DFT results

Q: What does DFT-r2SCAN give for CaCd3Zn2N2As2 (Pm) (remark: doubtful: the cell and its end members may not have kept one structure)?
A: The energy of mixing from Ca2ZnNAs and Cd2ZnNAs in the P21/m structure is -21.97 meV/atom.